[DFT (PBEsol)] ordered CdSe0.5Te0.5 in Cm, V(Te) (q = 0) (site 2 of 2), 32-atom supercell, referenced to the pure elements: E_form = 2.3 eV
[mBEEF] Ga3 Rh1 Y2, slab model of the (10-10) surface, around 14 Å in thickness, indices relative to the ordered structure's axes: E_vac − E_F = 3.2 eV